Simulation summary

a single Zn adatom at a B step (with a triangular microfacet) of Au(111) / r2SCAN+rVV10 (remark: this method missed its lab check on barriers) / hopping barrier on the upper terrace 0.120 eV / hopping barrier along the step's foot 0.136 eV / barrier for descending the step by a hop, from its upper edge 0.158 eV / Ehrlich-Schwoebel barrier by a hop (descent saddle less terrace saddle) -0.034 eV / barrier for descending the step by exchange, from its upper edge 0.108 eV / Ehrlich-Schwoebel barrier by exchange (descent saddle less terrace saddle) -0.084 eV